DFT results

HSE06 with spin–orbit coupling run on aluminum monoselenide [P63/mmc] finished: intrinsic carrier density at 900 K = 1.8e+15 per cm³
r2SCAN with spin–orbit coupling run on Ba3CrO6 [Cmc21] (remark: The undoped crystal's own electrons and holes change the coefficient by 10 μV/K or more up to 10¹⁸ per cm³ at 600 K and up to 10¹⁹ at 900 K, and the second set's often at heavier doping and lower temperature too. Those values hang on the gap, and on giving electrons and holes the same relaxation time. r2SCAN usually makes a gap too narrow. HSE06 gives these bands a gap of 1.86 eV) finished: intrinsic carrier density at 600 K = 2.4e+17 per cm³, intrinsic carrier density at 900 K = 7.4e+18 per cm³
r2SCAN with spin–orbit coupling run on IrSbAs [P21/c] (remark: The undoped crystal's own electrons and holes change the coefficient by 10 μV/K or more up to 10¹⁸ per cm³ at 900 K, and the second set's often at heavier doping and lower temperature too. Those values hang on the gap, and on giving electrons and holes the same relaxation time. r2SCAN usually makes a gap too narrow. HSE06 gives these bands a gap of 1.22 eV) finished: intrinsic carrier density at 600 K = 1.8e+16 per cm³, intrinsic carrier density at 900 K = 9.3e+17 per cm³
r2SCAN with spin–orbit coupling run on K2Cu2ThS4 [C2/m] (remark: The undoped crystal's own electrons and holes change the coefficient by 10 μV/K or more up to 10¹⁸ per cm³ at 900 K, and the second set's often at heavier doping and lower temperature too. Those values hang on the gap, and on giving electrons and holes the same relaxation time. r2SCAN usually makes a gap too narrow. HSE06 gives these bands a gap of 1.95 eV) finished: intrinsic carrier density at 600 K = 9.5e+14 per cm³, intrinsic carrier density at 900 K = 1e+17 per cm³
r2SCAN with spin–orbit coupling run on La2HfN2Se2 [I4/mmm] (remark: The undoped crystal's own electrons and holes change the coefficient by 10 μV/K or more up to 10¹⁸ per cm³ at 900 K, and the second set's often at heavier doping and lower temperature too. Those values hang on the gap, and on giving electrons and holes the same relaxation time. r2SCAN usually makes a gap too narrow. HSE06 gives these bands a gap of 1.59 eV) finished: intrinsic carrier density at 600 K = 1.8e+15 per cm³, intrinsic carrier density at 900 K = 1.1e+17 per cm³
HSE06 with spin–orbit coupling run on Ba2BiInO6 [Fm-3m] finished: intrinsic carrier density at 600 K = 9.9e+15 per cm³, intrinsic carrier density at 900 K = 3.5e+17 per cm³
r2SCAN with spin–orbit coupling run on ReP3 [Pnma] (remark: The undoped crystal's own electrons and holes change the coefficient by 10 μV/K or more up to 10¹⁸ per cm³ at 300 K, up to 10²⁰ at 600 K and up to 10²⁰ at 900 K, and the second set's often at heavier doping and lower temperature too. Those values, of which some even have their sign reversed, hang on the gap, and on giving electrons and holes the same relaxation time. r2SCAN usually makes a gap too narrow. HSE06 gives these bands a gap of 0.39 eV) finished: intrinsic carrier density at 300 K = 1.1e+18 per cm³, intrinsic carrier density at 600 K = 1.9e+19 per cm³, intrinsic carrier density at 900 K = 7.6e+19 per cm³
HSE06 with spin–orbit coupling run on TiP-type HfAs finished: intrinsic carrier density at 300 K = 6.5e+20 per cm³, intrinsic carrier density at 600 K = 7.5e+20 per cm³, intrinsic carrier density at 900 K = 8.9e+20 per cm³
r2SCAN with spin–orbit coupling run on Pb2Ti3O8 [C2/m] finished: intrinsic carrier density at 900 K = 1.5e+15 per cm³
HSE06 with spin–orbit coupling run on YAgMgTe3 [P21/m] finished: intrinsic carrier density at 600 K = 6.3e+15 per cm³, intrinsic carrier density at 900 K = 2.4e+17 per cm³
HSE06 with spin–orbit coupling run on SrAs [P-62m] finished: intrinsic carrier density at 300 K = 2e+14 per cm³, intrinsic carrier density at 600 K = 1.3e+17 per cm³, intrinsic carrier density at 900 K = 1.6e+18 per cm³
r2SCAN with spin–orbit coupling run on beta-gallium telluride (remark: The undoped crystal's own electrons and holes change the coefficient by 10 μV/K or more up to 10¹⁸ per cm³ at 600 K and up to 10¹⁹ at 900 K, and the second set's often at heavier doping and lower temperature too. Those values hang on the gap, and on giving electrons and holes the same relaxation time. r2SCAN usually makes a gap too narrow. HSE06 gives these bands a gap of 0.78 eV) finished: intrinsic carrier density at 300 K = 1.4e+15 per cm³, intrinsic carrier density at 600 K = 3.2e+17 per cm³, intrinsic carrier density at 900 K = 2.6e+18 per cm³
r2SCAN with spin–orbit coupling run on CaPd3O4 [Pm-3n] (remark: The undoped crystal's own electrons and holes change the coefficient by 10 μV/K or more up to 10²⁰ per cm³ at 300 K, up to 10²¹ at 600 K and up to 10²¹ at 900 K, and the second set's often at heavier doping and lower temperature too. Those values, of which some even have their sign reversed, hang on the overlap, and on giving electrons and holes the same relaxation time. r2SCAN can close a real gap) finished: intrinsic carrier density at 300 K = 1.9e+20 per cm³, intrinsic carrier density at 600 K = 3.8e+20 per cm³, intrinsic carrier density at 900 K = 6e+20 per cm³
r2SCAN with spin–orbit coupling run on CdInPS [R3m] finished: intrinsic carrier density at 600 K = 1.9e+14 per cm³, intrinsic carrier density at 900 K = 1.7e+16 per cm³
r2SCAN with spin–orbit coupling run on AgZnInSe3 [Cm] (remark: The undoped crystal's own electrons and holes change the coefficient by 10 μV/K or more up to 10¹⁹ per cm³ at 600 K and up to 10¹⁹ at 900 K, and the second set's often at heavier doping and lower temperature too. Those values, of which some even have their sign reversed, hang on the gap, and on giving electrons and holes the same relaxation time. r2SCAN usually makes a gap too narrow. HSE06 gives these bands a gap of 0.93 eV) finished: intrinsic carrier density at 300 K = 2.9e+15 per cm³, intrinsic carrier density at 600 K = 3.9e+17 per cm³, intrinsic carrier density at 900 K = 2.6e+18 per cm³
HSE06 with spin–orbit coupling run on gold(I) chloride [I41/amd] finished: intrinsic carrier density at 900 K = 3.1e+14 per cm³
r2SCAN with spin–orbit coupling run on La2Ru3Ge5 [Ibam] (remark: The undoped crystal's own electrons and holes change the coefficient by 10 μV/K or more up to 10²¹ per cm³ at 300 K, up to 10²¹ at 600 K and up to 10²¹ at 900 K, and the second set's often at heavier doping and lower temperature too. Those values hang on the overlap, and on giving electrons and holes the same relaxation time. HSE06 gives these bands no gap) finished: intrinsic carrier density at 300 K = 2.3e+20 per cm³, intrinsic carrier density at 600 K = 4.5e+20 per cm³, intrinsic carrier density at 900 K = 8e+20 per cm³
HSE06 with spin–orbit coupling run on Na2OsO4 [P-62m] (remark: The electrons are so heavy that they may hop rather than move in bands, which the calculation assumes) finished: intrinsic carrier density at 900 K = 2.4e+16 per cm³
HSE06 with spin–orbit coupling run on PtGe2Te2Se2 [C2/m] finished: intrinsic carrier density at 300 K = 3.2e+15 per cm³, intrinsic carrier density at 600 K = 6.2e+17 per cm³, intrinsic carrier density at 900 K = 6e+18 per cm³
r2SCAN with spin–orbit coupling run on ZnAu2O4 [I41/a] finished: intrinsic carrier density at 900 K = 4.6e+16 per cm³
HSE06 with spin–orbit coupling run on K2PtTe2 [Immm] finished: intrinsic carrier density at 900 K = 3.7e+16 per cm³
r2SCAN with spin–orbit coupling run on Cu2ZnGeSe2S2 [Fmm2] (remark: The undoped crystal's own electrons and holes change the coefficient by 10 μV/K or more up to 10¹⁸ per cm³ at 600 K and up to 10¹⁹ at 900 K, and the second set's often at heavier doping and lower temperature too. Those values, of which some even have their sign reversed, hang on the gap, and on giving electrons and holes the same relaxation time. r2SCAN usually makes a gap too narrow. HSE06 gives these bands a gap of 1.13 eV) finished: intrinsic carrier density at 300 K = 2.2e+15 per cm³, intrinsic carrier density at 600 K = 4.6e+17 per cm³, intrinsic carrier density at 900 K = 4.6e+18 per cm³
r2SCAN with spin–orbit coupling run on AgIn3Se5 [P1] (remark: The undoped crystal's own electrons and holes change the coefficient by 10 μV/K or more up to 10¹⁸ per cm³ at 900 K, and the second set's often at heavier doping and lower temperature too. Those values hang on the gap, and on giving electrons and holes the same relaxation time. r2SCAN usually makes a gap too narrow. HSE06 gives these bands a gap of 1.28 eV) finished: intrinsic carrier density at 600 K = 4.3e+15 per cm³, intrinsic carrier density at 900 K = 1.6e+17 per cm³
r2SCAN with spin–orbit coupling run on InAl3Te4 [P63mc] (remark: The undoped crystal's own electrons and holes change the coefficient by 10 μV/K or more up to 10¹⁸ per cm³ at 900 K, and the second set's often at heavier doping and lower temperature too. Those values hang on the gap, and on giving electrons and holes the same relaxation time. r2SCAN usually makes a gap too narrow. HSE06 gives these bands a gap of 1.27 eV) finished: intrinsic carrier density at 600 K = 4.2e+15 per cm³, intrinsic carrier density at 900 K = 2.1e+17 per cm³
r2SCAN with spin–orbit coupling run on CsAu3S2 [P-3m1] finished: intrinsic carrier density at 900 K = 4.4e+14 per cm³
r2SCAN with spin–orbit coupling run on CdSnSbAs [Cc] (remark: The undoped crystal's own electrons and holes change the coefficient by 10 μV/K or more up to 10¹⁹ per cm³ at 300 K, up to 10¹⁹ at 600 K and up to 10²⁰ at 900 K, and the second set's often at heavier doping and lower temperature too. Those values, of which some even have their sign reversed, hang on the gap, and on giving electrons and holes the same relaxation time. r2SCAN usually makes a gap too narrow. HSE06 gives these bands a gap of 0.09 eV) finished: intrinsic carrier density at 300 K = 5.1e+17 per cm³, intrinsic carrier density at 600 K = 2.2e+18 per cm³, intrinsic carrier density at 900 K = 5.9e+18 per cm³
r2SCAN with spin–orbit coupling run on SrAg2F8 [I422] finished: intrinsic carrier density at 900 K = 9.3e+15 per cm³
r2SCAN with spin–orbit coupling run on Ca3TeSe2 [P-3m1] finished: intrinsic carrier density at 900 K = 2.5e+15 per cm³
r2SCAN with spin–orbit coupling run on Pt3Ge [I4/mcm] (remark: The undoped crystal's own electrons and holes change the coefficient by 10 μV/K or more up to 10²¹ per cm³ at 300 K, up to 10²¹ at 600 K and up to 10²¹ at 900 K, and the second set's often at heavier doping and lower temperature too. Those values hang on the overlap, and on giving electrons and holes the same relaxation time. HSE06 gives these bands no gap) finished: intrinsic carrier density at 300 K = 2.8e+20 per cm³, intrinsic carrier density at 600 K = 4.5e+20 per cm³, intrinsic carrier density at 900 K = 7e+20 per cm³
HSE06 with spin–orbit coupling run on KCuZrSe3 [Cmcm] finished: intrinsic carrier density at 600 K = 9.5e+15 per cm³, intrinsic carrier density at 900 K = 4e+17 per cm³
HSE06 with spin–orbit coupling run on Ag2AuAsS4 [I-4] finished: intrinsic carrier density at 600 K = 6.9e+15 per cm³, intrinsic carrier density at 900 K = 2.6e+17 per cm³
r2SCAN with spin–orbit coupling run on SmIrSi3 [I4mm] (remark: The undoped crystal's own electrons and holes change the coefficient by 10 μV/K or more up to 10²¹ per cm³ at 300 K, up to 10²¹ at 600 K and up to 10²¹ at 900 K, and the second set's often at heavier doping and lower temperature too. Those values hang on the overlap, and on giving electrons and holes the same relaxation time. In the DFT code and without spin-orbit coupling, HSE06 gives these bands no gap) finished: intrinsic carrier density at 300 K = 3.3e+21 per cm³, intrinsic carrier density at 600 K = 3.4e+21 per cm³, intrinsic carrier density at 900 K = 3.4e+21 per cm³